Computed values

V3Tc3MnRu (space group R-3m), (10-11) surface by r2SCAN+rVV10 → specific surface energy 3.31 J m⁻²
ErY3Cu4Ge4 (space group Pm, #6) by r2SCAN+rVV10 → atomic volume 18.6 Å3/atom